ScCoRu in No. 91; r2SCAN; crystal density: 7.58 g/cc; decomposition energy ΔE_d (compound minus competing phases): 15 meV atom⁻¹; atomization energy per atom: 5.37 eV/atom; total density of states (TDOS) at E_F: 0.84 per eV per atom
Sc2Se in No. 129; r2SCAN; crystal density: 4.77 g/cc; decomposition energy ΔE_d (compound minus competing phases): 139 meV atom⁻¹; atomization energy per atom: 4.61 eV/atom; total density of states (TDOS) at E_F: 0.46 per eV per atom
Ti2Mo6Al in No. 164; r2SCAN; crystal density: 8.28 g/cc; decomposition energy ΔE_d (compound minus competing phases): 131 meV atom⁻¹; atomization energy per atom: 5.28 eV/atom; total density of states (TDOS) at E_F: 0.92 per eV per atom
LaBiO4 in C2/c; r2SCAN; crystal density: 7.67 g/cc; decomposition energy ΔE_d (compound minus competing phases): 18 meV atom⁻¹; atomization energy per atom: 5.09 eV/atom
Na3(CO3)F in R-3c; r2SCAN+rVV10; crystal density: 2.83 g/cc; decomposition energy ΔE_d (compound minus competing phases): 4 meV atom⁻¹; atomization energy per atom: 4.74 eV/atom
YAlC in No. 63; r2SCAN; crystal density: 4.32 g/cc; decomposition energy ΔE_d (compound minus competing phases): 5 meV atom⁻¹; atomization energy per atom: 5.62 eV/atom; total density of states (TDOS) at E_F: 0.12 per eV per atom
Pb2ScHf6N6 in No. 166; r2SCAN; crystal density: 12.02 g/cc; atomization energy per atom: 6.66 eV/atom; total density of states (TDOS) at E_F: 0.32 per eV per atom
La2ReC in No. 127; r2SCAN; crystal density: 7.31 g/cc; atomization energy per atom: 5.71 eV/atom; total density of states (TDOS) at E_F: 0.867 per eV per atom